Computed values

Ba2MgIn (Imm2) / r2SCAN / plasma frequency 2.82 eV / rms Fermi velocity 4.76 ×10⁵ m/s / resistivity times mean free path 31.9 ×10⁻¹⁶ Ω m² / lowest plasma frequency 1.78 eV / highest plasma frequency 3.90 eV / resistivity times mean free path along best axis 19.0 ×10⁻¹⁶ Ω m²
orthorhombic SrInI$_2$Br (Cmcm, no. 63) / r2SCAN+rVV10 / hole mass (along b) 1.2 m_e / hole mass (along a) 1.4 m_e / hole mass (along c) 1.9 m_e
CaMg2In (Pmmn) / r2SCAN (remark: metallic, and in good metals electrons carry most of the heat) / bulk over shear modulus 1.60 / longitudinal sound speed 4.59 km/s / transverse sound speed 2.68 km/s / mean sound speed 2.97 km/s / Debye temperature 297 K / minimum lattice thermal conductivity 0.62 W/(m K)
trigonal CsBiSnBr$_6$ (P312, no. 149) / r2SCAN+rVV10 / nearest neighbours (Bi–Br) 2.87 Å / nearest neighbours (Sn–Br) 2.98 Å / nearest neighbours (Cs–Br) 3.55 Å
tetragonal Ca$_2$Rh$_3$GaSi$_4$ (P-4m2, no. 115) / r2SCAN / field gradient Vzz (Ca) 1.64 ×10²¹ V/m² / field gradient's asymmetry (Ca) 0.26 / quadrupole coupling size (Ca) 1.62 MHz / highest NQR line (Ca) 0.344 MHz / field gradient Vzz (Ga) -2.72 ×10²¹ V/m² / field gradient's asymmetry (Ga) 0.00
tetragonal HfFe$_2$Si$_2$ (I4/mmm, no. 139) / r2SCAN / computed band gap with spin-orbit coupling 0.00 eV
orthorhombic Mn$_6$FeRu (Cmmm, no. 65) / r2SCAN / mean Bader charge (Mn) 0.23 e / mean Bader charge (Fe) -0.31 e / mean Bader charge (Ru) -1.09 e
monoclinic Ba$_2$PaBr$_8$ (C2/m, no. 12) / r2SCAN+rVV10 / net moment 0.09 μB per atom